DFT results

Compound, Space group, Functional, Calculated band gap Eg [eV], experiment
Bi2Mg8Te5, C2, hybrid DFT (HSE06), 2.2, -
Fe4GaS8, F-43m, DFT (r2SCAN), 0.0, -
UReO6, R32, r2SCAN+rVV10, 0.0, -
La3Th3PaO13, R-3, hybrid DFT (HSE06), 5.1, -
CoZn2In, P-421m, DFT (r2SCAN), 0.0, -
CsAuBr3, I4/mcm, hybrid DFT (HSE06), 0.0, "CsAuBr3 (distorted perovskite, I4/mmm): optical gap = 1.6 eV (optical reflectivity)"
Au2GeSiP2, P1, hybrid DFT (HSE06), 0.8, -
CrVTe4, P21/c, r2SCAN+rVV10, 0.0, -